Simulation summary

| Formula | Case | Functional | Remark | Result |
|---|---|---|---|---|
| Hf at the fcc Cu Σ13 (320)[001] symmetric tilt boundary | one solute atom per 0.69 nm² | RPBE | only its sign in r2SCAN was checked against measurements | free-surface minus interface segregation energy per solute atom (Rice-Wang, negative = embrittling), with the most stable site on either fracture surface 0.67 eV |
| La at the coincidence interface of Cu(111) with bcc Ta(110) | one solute atom per 0.78 nm², matched at 14:10 surface cells, rotated by 10.2°, Ta strained by 3.1% and -2.7% | RPBE | the same calculation in r2SCAN missed its lab check; an idealized interface, with no sites tried inside the Ta; the conductor would break within itself first | Rice-Wang change in work of separation per solute atom, solute on the Cu fracture surface (negative if embrittling) -1.53 eV |
| Ga at the Mo(110)/TiN(001) coincidence interface | one solute atom per 0.84 nm², matched at 12:10 surface cells, rotated by 26.2°, TiN strained by -1.9% and -4.1% | PBEsol | the same calculation in r2SCAN missed its lab check; an idealized interface, with no sites tried inside the TiN; the fracture surfaces are metastable | Rice-Wang change in work of separation per solute atom, solute on the Mo fracture surface (negative if embrittling) -1.82 eV |
| interstitial N at the coincidence interface of tetragonal MoSi2(110) with β-Si3N4(0001) | one solute atom per 0.53 nm², matched at 3:1 surface cells, rotated by 29.9°, Si3N4 strained by 3.1% and 2.8% | PBEsol | the same calculation in r2SCAN missed its lab check; an idealized interface, with no sites tried inside the Si3N4; the fracture surfaces are metastable; holds only for this coverage, as the guest rebuilds the face; includes a transfer of charge that parted faces wouldn't have | solute-induced change in the work of separation per solute atom in the Rice-Wang model, solute on the Si3N4 side after fracture (negative = embrittling) 1.75 eV |
| tin at the coincidence-lattice interface of iridium (111) with the tantalum-terminated (0001) face of WC-type TaN | one solute atom per 1.02 nm², matched at 16:13 surface cells, rotated by 13.9°, TaN strained by 2.7% and 2.7% | PBEsol | the same calculation in r2SCAN missed its lab check; an idealized interface, with no sites tried inside the TaN; the conductor would break within itself first | Rice-Wang change in work of separation per solute atom, solute on the Ir fracture surface (negative if embrittling) -1.93 eV |
| Σ5 (310)[001] symmetric tilt coincidence-site-lattice boundary in CsCl-type IrAl with Ta occupying the Ir site | one solute atom per 0.85 nm² | RPBE | not checked against measurements | effect of solute on work of separation, per solute atom, Rice-Wang (positive = cohesion-enhancing, negative = embrittling), without solute rearrangement to other surface sites 1.08 eV |
| Zn_Al substitutional defect at the Σ5 (310)[001] symmetric tilt GB in CuAl2 (θ) | one solute atom per 0.91 nm² | r2SCAN | not checked against measurements | free-surface minus interface segregation energy per solute atom (Rice-Wang, negative = embrittling), with the most stable site on either fracture surface -0.13 eV; ΔW_sep per unit area with the solute on its preferred fracture surface, at the most stable site -0.02 J m⁻²; free-surface segregation energy ΔE_seg^FS in CuAl2, relative to the solute on a substitutional bulk site, for the most stable site on either fracture surface (negative = segregation favored) -0.37 eV |
| Ni_Sc substitutional defect at the Al3Sc(111)/Ti(0001) coincidence-lattice interface | one solute atom per 0.87 nm², matched at 1:4 surface cells, rotated by 0°, Ti strained by -1.6% and -1.6% | r2SCAN | this method missed its lab check; an idealized interface, with no sites tried inside the Ti; the conductor would break within itself first | solute-induced change in the work of separation per solute atom in the Rice-Wang model, solute on the Al3Sc side after fracture (negative = embrittling) 0.59 eV; W_sep(segregated) − W_sep(clean) per unit area, solute on the Al3Sc fracture surface 0.11 J m⁻² |